First-principles data

DFT (r2SCAN) run on orthorhombic RbSb₂C₂O₄F₅ [No. 19] finished: CBM effective mass = 10.00 m_0
r²SCAN+U+rVV10 run on trigonal CoMg₂Cl₆ [No. 162] finished: CBM effective mass = 27.00 m_0
DFT (r2SCAN) run on orthorhombic NpBa₃N₄ [No. 31] finished: CBM effective mass = 2.50 m_0
DFT (r2SCAN) run on HfTi2Pd4Sb4 [I-42m] finished: CBM effective mass = 1.60 m_0